Computed values

Compound	Theory	Remark	Result
Y4C5 (010) (Pbam)/BaMoO4 (101) (I4_1/a) stack	r2SCAN+rVV10	this method failed a lab check: work of separation	work of separation 0.93 J/m²
ZnS (10-10) (P6_3mc) [4H polytype]/Y3TaO7 (110) (C222_1) stack	r2SCAN+rVV10	-	work of separation 0.99 J/m²; shortest distance across 1.94 Å; interface dipole 1.15 eV
ZnSiN2 (010) (Pna2_1)/Si (110) (Fd-3m) stack	r2SCAN+rVV10	-	work of separation 2.55 J/m²; shortest distance across 1.78 Å; interface dipole -0.52 eV
Bi2O2Se (112) (I4/mmm)/Ba2HfS4 (110) (I4/mmm) stack	r2SCAN+rVV10	-	work of separation 0.44 J/m²; shortest distance across 2.79 Å; interface dipole -0.88 eV
Nb (100) (Im-3m)/ScAlN2 (010) (Pmc2_1) [wurtzite (10-10)] stack	r2SCAN+rVV10	this method failed a lab check: work of separation	work of separation 2.59 J/m²
Ta5Si3 (211) (I4/mcm)/La2BiO2 (101) (I4/mmm) stack	r2SCAN+rVV10	-	work of separation 2.00 J/m²; shortest distance across 2.02 Å; contact potential 1.22 eV
GaP (110) (F-43m)/AlNbO4 (20-1) (C2/m) stack	r2SCAN+rVV10	-	work of separation 0.37 J/m²; shortest distance across 2.07 Å; interface dipole 0.76 eV
TaSe3 (10-1) (P2_1/m)/PtSi (100) (Pnma) stack	r2SCAN+rVV10	-	work of separation 0.73 J/m²; shortest distance across 2.36 Å; contact potential 0.09 eV